Computed values

compound & case & theory & HOMO level of the slab's upper half relative to vacuum [eV] & conduction band edge of the slab's upper half on the absolute (vacuum) scale [eV] \\
\hline
initially bare AlN(10-10), after replacing 2.2 N per nm² by 3 Br each & 0.93 nm² cell & HSE06//r²SCAN+rVV10 & -7.29 & -2.83 \\